DFT results

compound  case  functional  remark  result
non-crystalline In–Ga–Zn oxide with [In]:[Ga]:[Zn] = 2:1:1  Ga atom (bonded to 4 O; 3.10 Å from the defect) at an O vacancy with one H 2.9 Å away (charge -1; as H on metal; the missing O was bonded to 2 In, 1 Ga and 1 Zn; the metals nearest to the vacant site are Ga at 1.6 Å, In at 1.9 Å, Zn at 2.3 Å, In at 2.3 Å and Zn at 3.0 Å)  HSE06 on r2SCAN geometries  such values missed their lab check; a learned potential made the glass; it may ionize in a larger cell; metals trap two of the electrons, and in HSE06 such forms are almost never as stable as charge +1  quadrupole coupling C_Q of ⁷¹Ga 13.7 MHz
amorphous ternary oxide containing indium and gallium in a mole ratio of 3 to 1  In atom (with a share of the trapped electrons; neighbours O at 2.13, 2.17, 2.18 and 2.25 Å; nearest metal In at 3.07 Å; 1.74 Å from the defect) at an O vacancy (charge 0; the missing O was bonded to 4 In; nearest metals In at 1.7 Å, In at 2.2 Å, In at 2.4 Å, In at 2.8 Å and In at 3.3 Å)  LAK on r2SCAN geometries  such values missed their lab check, which had only other elements; a learned potential made the glass; it may ionize in a larger cell; the sign means little, as η is near 1  quadrupole coupling C_Q of ¹¹⁵In 199 MHz; field-gradient asymmetry η 0.85